amorphous SiO2 with 4.1 OH per nm², RuO4 adsorbed on a full inhibitor layer of butyl(dimethylamino)dimethylsilane (bound by SiMe2(nBu)(NMe2) + H* → SiC6H15* + C2H7N; 2.1 per nm²), less one molecule per cell,, 1.45 nm² cell / rev-vdW-DF2//r²SCAN+rVV10 (remark: not checked against measurements; one patch of a glass that a learned potential made; the slab has a lower form) / molecular adsorption energy (negative if bound) -0.39 eV